Calculated properties

1. AlH2(Me-amd) adsorbed on Al/Cu-terminated θ-CuAl2(101), Me-amd: N,N'-dimethylacetamidinate: rev-vdW-DF2 ΔZPVE on adsorption 0.07 eV, total net Bader charge summed over the adsorbate atoms -0.43 e, ΔWF on adsorption, 1.41 nm² per adsorbate -0.70 eV, maximum harmonic vibrational wavenumber of the adsorbate 3070 cm-1
2. HCHO/Ir(100): rev-vdW-DF2 ΔZPVE on adsorption 0.01 eV, total net Bader charge summed over the adsorbate atoms -0.54 e, ΔWF on adsorption, 1.19 nm² per adsorbate -0.32 eV, maximum harmonic vibrational wavenumber of the adsorbate 2919 cm-1
3. MoH2Cp2 adsorbed on Mo(111): rev-vdW-DF2 (remark: an adsorbate's ring lies on the surface, and has nearly left its metal; some starts fell apart, so it may be short-lived) ΔZPVE on adsorption -0.22 eV, total net Bader charge summed over the adsorbate atoms -1.81 e, ΔWF on adsorption, 1.55 nm² per adsorbate -0.57 eV
4. NH3 adsorbed on Rh(100): rev-vdW-DF2 ΔZPVE on adsorption 0.1 eV, total net Bader charge summed over the adsorbate atoms 0.18 e, ΔWF on adsorption, 1.16 nm² per adsorbate -0.82 eV, maximum harmonic vibrational wavenumber of the adsorbate 3443 cm-1